Computed values

HSE06 ΔSCF on r2SCAN+rVV10 geometries predicts that an N atom (in C12H33HfN4; bonded to 2 C and Hf; one of 3 alike) of reacted Hf(NEtMe)4 (turned into C12H33HfN4 (with H from the slab, on O)) on (0001)-oriented crystalline SiO2 (α-quartz) with 9.7 geminal surface hydroxyls per nm² (surface coverage 0.70 nm⁻²) (remark: not checked against measurements; other products may be lower) has a core-level N 1s binding-energy shift (relative to N bonded to 2 C and Hf in gaseous Hf(NEtMe)4) of -0.11 eV.
HSE06 ΔSCF on r2SCAN geometries gives a Si-on-N antisite defect complexed with an interstitial H atom in β-N4Si3 (charge 0, on the N site with 3 Si at 1.73 to 1.74 Å, atom: N with 3 Si at 1.71 to 1.76 Å, 2.8 Å from the defect) (remark: such values missed their lab check) a core-level N 1s binding-energy shift (relative to the same site in the perfect crystal) of -0.27 eV and a core-level N 1s binding-energy shift (relative to the mean over N's sites in the perfect crystal) of -0.17 eV.
PBEsol ΔSCF on HSE06 geometries gives an N atom (bonded to 3 Si at 1.73 to 1.80 Å; 1.8 Å from the defect's centre; 1.7 Å into the amorphous Si3N4 from the interface at the N face (000-1) of Al0.25Ga0.75N) at a Si dangling bond (backed by three N) (charge +1; 0.6 Å into the amorphous Si3N4 from the interface at the N face (000-1) of Al0.25Ga0.75N) in a stack of Si3N4 on the polar faces of Al0.25Ga0.75N (remark: atoms' shifts narrowly missed their lab check; one small model of the interface; includes this model's interface dipole) a core-level N 1s binding-energy shift (relative to the mean line inside the Al0.25Ga0.75N without the defect) of 1.03 eV, an initial-state part of the N 1s shift (relative to the mean line inside the Al0.25Ga0.75N without the defect) of 0.52 eV and a final-state (screening) part of the N 1s shift (relative to the mean line inside the Al0.25Ga0.75N without the defect) of 0.51 eV.
HSE06 ΔSCF on r2SCAN+rVV10 geometries gives an N atom (in C6H6N; bonded to H and C, and to 2 Al of the surface; donating 2 H bonds to O) of the adsorbed product of the step OH* + aniline → NHPh* + H2O on hydroxylated α-Al2O3(0001), with 15.3 bridging OH per nm² (coverage 0.73 per nm²) (remark: not checked against measurements; the product may have lower forms) a core-level N 1s binding-energy shift (relative to N bonded to 2 H and C in gaseous aniline) of -3.72 eV.